Simulation summary

PBEsol predicts that chalcopyrite GaCuSe2 (P = 0.5 GPa) has a bulk modulus of 73 GPa. Experimentally, GaCuSe2 (chalcopyrite, I-42d) at ambient pressure has a bulk modulus of 71 GPa. LDA gives SnSeTe (P-3m1) (-1.5% (0001) biaxial strain) a density of states within about 0.2 eV of the Fermi level of 0.551 states/eV per atom, an energy relative to the unstrained cell of 1.127 meV/atom and a mean in-plane stress, positive in tension of -0.396 GPa. HSE06 gives ordered In0.5Al0.5P0.5As0.5 (R3m) (P = 2 GPa) a computed smallest direct gap of 2.228 eV. HSE06 gives BaAl2S4 (I422) a computed smallest direct gap of 4.879 eV. In experiments on BaAl2S4 (cubic, Pa-3), the band gap is 4.1 eV. r2SCAN predicts that double half-Heusler InNi2Ti2Sb has a formation energy of -0.55 eV per atom. vdW-DF-C09 predicts that ScCu3S4 (Cmmm) has a density of states within about 0.2 eV of the Fermi level of 0.525 states/eV per atom. r²SCAN+D3(BJ) predicts that ICl3 (P-1) (at 2 GPa) has a lowest optical phonon at the zone centre (negative if imaginary) of 60.78 cm⁻¹. PBEsol predicts that AlHf2 (P63/mmc) has a density of states within about 0.2 eV of the Fermi level of 0.863 states/eV per atom, a shear modulus (Hill average) of 63.40 GPa, a Young's modulus (Hill average) of 161.5 GPa, an elastic constant C11 of 207.4 GPa, an elastic constant C12 of 106.2 GPa and an elastic constant C13 of 54.97 GPa. PBEsol predicts that ordered Cs0.5Rb0.5HI2 (I422) has an elastic constant C13 of 6.19 GPa, an elastic constant C33 of 11.26 GPa, an elastic constant C44 of 3.98 GPa, a Poisson's ratio (Hill average) of 0.293, a longitudinal speed of sound in a polycrystal of 1.986 km/s and a transverse speed of sound in a polycrystal of 1.074 km/s. HSE06 predicts that AlB2-type NbB2 (P6/mmm) (+1.6% biaxial strain in the (10-10) plane, other dimensions held) (remark: without LO-TO splitting) has a highest zone-center phonon frequency of 815 cm⁻¹. r2SCAN predicts that Hf2MnFeRu4 (I4/mmm) has a formation energy of -0.42 eV per atom. r²SCAN+D3(BJ) gives Fr2AsOClF4 (I4mm) a mean electronic relative permittivity of 2.293, a long-wavelength refractive index (mean over directions) of 1.514 and a birefringence (extraordinary less ordinary index) of 0.021. r2SCAN gives chalcopyrite-type ZnSiP2 a lattice constant a of 5.373 Å, a lattice constant c of 10.46 Å, a density of 3.420 g/cm³, a mean distance to the nearest neighbour of 2.280 Å, a shortest distance from Si to its first shell of neighbours of 2.253 Å and a longest distance from Si to its first shell of neighbours of 2.253 Å. As measured, it has a = 5.4, c = 10.441 Å (chalcopyrite, 298 K) and a density of 3.39 g/cm³ (X-ray). r²SCAN+SOC predicts that SrCa4CdSe6 (C2/m) (-3.6% biaxial strain in the (010) plane) has an energy relative to the unstrained cell of 23.74 meV/atom and a mean in-plane stress, positive in tension of -4.188 GPa. SevenNet-l3i5 (machine-learned potential) predicts that Ni8Sn (I4/mmm) has a volume of 11.7 Å³ per atom. r2SCAN gives Cd3As2O8 (P-1) a density of 5.519 g/cm³, a mean distance to the nearest neighbour of 1.812 Å, a lattice constant a of 5.447 Å, a lattice constant b of 5.492 Å, a lattice constant c of 7.017 Å and a mean distance from the Cd site to its 4 nearest neighbours of 2.239 Å.